Calculated properties

formula, symmetry, method, result
YIrI, P3̄m1, r2SCAN+rVV10, volumetric mass density 7.73 g/cc; E_compound − E_competing phases 8 meV per atom; atomisation energy per atom 5.66 eV/atom; density of states at the Fermi level 0.35 per eV per atom
KSiB₃, Pnnm, r2SCAN+rVV10, volumetric mass density 2.57 g/cc; atomisation energy per atom 4.93 eV/atom
Tl₂TiCl₆, Fm3̄m, r2SCAN, volumetric mass density 4.65 g/cc; E_compound − E_competing phases -73 meV per atom; atomisation energy per atom 3.47 eV/atom
sodium lanthanum oxide (NaLaO₂), I4₁/amd, r2SCAN, volumetric mass density 4.90 g/cc; E_compound − E_competing phases -80 meV per atom; atomisation energy per atom 5.56 eV/atom
nickel(II) hexacyanoplatinate(IV) (NiPt(CN)₆), Fm3̄m, r2SCAN+rVV10, volumetric mass density 2.43 g/cc; E_compound − E_competing phases 388 meV per atom; atomisation energy per atom 5.80 eV/atom
NdIrSi₃, I4mm, r2SCAN, volumetric mass density 7.89 g/cc; E_compound − E_competing phases -39 meV per atom; density of states at the Fermi level 0.27 per eV per atom
NaZnIn2S4, R-3m, r2SCAN+rVV10, volumetric mass density 4.73 g/cc; E_compound − E_competing phases 117 meV per atom; atomisation energy per atom 3.41 eV/atom; density of states at the Fermi level 0.16 per eV per atom
La₄Cu₂O₄Se₃, Amm2, r2SCAN+rVV10, volumetric mass density 6.50 g/cc; E_compound − E_competing phases 16 meV per atom; atomisation energy per atom 6.13 eV/atom
Cr₃O₄(OH)₂, C2/m, r2SCAN+U, volumetric mass density 4.51 g/cc; E_compound − E_competing phases 3 meV per atom; density of states at the Fermi level 0.12 per eV per atom
TaRu₃, Fm3̄m, r2SCAN, volumetric mass density 13.25 g/cc; atomisation energy per atom 6.67 eV/atom; density of states at the Fermi level 0.69 per eV per atom
LiCdCrF6, P-31c, r2SCAN+U, volumetric mass density 4.43 g/cc; E_compound − E_competing phases -17 meV per atom
Na₃SbTe₄, I4̄3m, r2SCAN+rVV10, volumetric mass density 4.58 g/cc; E_compound − E_competing phases 58 meV per atom; atomisation energy per atom 2.66 eV/atom
ScMnCo₄Al₂, I4₁/amd, r2SCAN, volumetric mass density 6.53 g/cc; atomisation energy per atom 4.54 eV/atom; density of states at the Fermi level 0.34 per eV per atom
LaCuO₂Br, Cmcm, r2SCAN+rVV10, volumetric mass density 5.54 g/cc; E_compound − E_competing phases 74 meV per atom; atomisation energy per atom 5.35 eV/atom
Sc₂Cu₂Be₁₅, C2/m, PBE, volumetric mass density 3.09 g/cc; E_compound − E_competing phases 22 meV per atom; atomisation energy per atom 3.91 eV/atom; density of states at the Fermi level 0.31 per eV per atom
Cs₂NaMnBr₆, C2/m, r2SCAN+U, volumetric mass density 3.96 g/cc; E_compound − E_competing phases 28 meV per atom